Simulation summary

We ran r2SCAN meta-GGA on CaCuZn2Al4 [P4/mmm] and found that its density is 4.01 g/cm³, its cohesive energy is 3.20 eV/atom and its states at Fermi level is 0.27 per eV per atom.
We ran r2SCAN+rVV10 on CsBeVO$_{4}$ [P$\bar{3}$m1, no. 164] and found that its density is 4.06 g/cm³ and its cohesive energy is 5.71 eV/atom.
When KYBe4N4 [I4/mcm] is calculated with r2SCAN+rVV10, the density is 3.12 g/cm³, the energy above competing phases is 59 meV/atom and the cohesive energy is 5.20 eV/atom.
When ZrS$_{2}$Br$_{2}$ [C2/m, no. 12] is calculated with r2SCAN+rVV10, the density is 3.97 g/cm³, the energy above competing phases is -8 meV/atom and the cohesive energy is 4.39 eV/atom.